Calculated properties

1. Li(NH3)I (Cmc21): rev-vdW-DF2 E<sub>f</sub> -0.68 eV atom⁻¹
2. LiNiF<sub>4</sub> (Cmmm): r²SCAN calculated band gap 0.89 eV
3. AgPS3 (C2/m): HSE06+D3 calculated smallest direct band-gap energy E<sub>g</sub>,dir 2.68 eV, crystallographic density D<sub>x</sub> 3.88 g/cm³, energy above the convex hull of competing phases -8 meV atom⁻¹
4. NaH<sub>3</sub>F<sub>4</sub> (R32): r²SCAN E<sub>f</sub> -2.01 eV atom⁻¹
5. K<sub>2</sub>VF<sub>7</sub> (Cmme): the Bethe-Salpeter equation (on r2SCAN's bands) BSE-calculated electron–hole binding energy of the lowest-lying spin-singlet exciton 3.605 eV, offset above S<sub>1</sub> of the lowest singlet exciton that is not optically dark 1648 meV, singlet–triplet energy gap ΔE<sub>ST</sub> 60.9 meV
6. MgH (P-3m1): r²SCAN E<sub>f</sub> 0.01 eV atom⁻¹
7. Na<sub>5</sub>Li<sub>2</sub>P<sub>5</sub>O<sub>16</sub> (Cc): r2SCAN, on the structure from r2SCAN+rVV10, of the electrons alone, at long wavelengths refractive index n (r2SCAN) 1.496, birefringence Δn (r2SCAN) 0.029
8. ordered Ba<sub>0.5</sub>Sr<sub>0.5</sub>Br<sub>2</sub> (Pmc2<sub>1</sub>): r2SCAN+rVV10 net spin moment 0.00 μ_B/atom
9. alpha-diboron trioxide (P3<sub>1</sub>21): Boltzmann equation in r2SCAN average lattice thermal conductivity at 300 K (r2SCAN) 9 W/m-K; vs measured: B2O3 (amorphous): thermal conductivity 0.52 W/(m K) (298 K, hot-wire)
10. RaB<sub>2</sub>S<sub>4</sub> (C2/c): r2SCAN+rVV10 crystallographic density D<sub>x</sub> 4.17 g/cm³, energy above the convex hull of competing phases 42 meV atom⁻¹, E<sub>coh</sub> 4.90 eV atom⁻¹
11. Fe2RhGe (F-43m): r2SCAN, from the Fermi surface mean plasma energy ħω_p 5.40 eV
12. Zr<sub>2</sub>Cu<sub>2</sub>Cd (P4/mbm): r²SCAN volume per atom 17.9 A^3/atom
13. HgBr<sub>2</sub> (mercury dibromide) (Cmc2<sub>1</sub>): r2SCAN+D4 E<sub>f</sub> -0.56 eV atom⁻¹; vs measured: formation enthalpy -40.8 kcal/mol (single crystal, 298 K)
14. KCuAu2S2 (P2/c): HSE06 calculated band gap 2.06 eV
15. CsBaLuF<sub>6</sub> (R3): r2SCAN, of the electrons alone, at long wavelengths real part of the refractive index 1.425, birefringence 0.001
16. CuMg<sub>2</sub>SbS<sub>4</sub> (R3m): DD-r2SCANH with spin-orbit coupling calculated band gap 1.25 eV